Calculated properties

r2SCAN meta-GGA predicts that RuPt3 [P4/mmm, #123] has a perceptual lightness L* of 90, a redness (a*) of 1, a color parameter b* of 2 and a C* of 2.
r2SCAN meta-GGA predicts that YRu4Si2 [P4_2/mnm, #136] has a perceptual lightness L* of 82, a redness (a*) of 0.00, a color parameter b* of 2 and a C* of 2.